DFT results

Compound; Symmetry; Theory; Result
MgYSn2; I4/mmm; HISS; "density of states within about 0.2 eV of the Fermi level 0.384 states/eV per atom; mean Fermi velocity 8.258 10⁵ m/s"
NiRh4Al5; P4/m; HSE06; density of states within about 0.2 eV of the Fermi level 0.238 states/eV per atom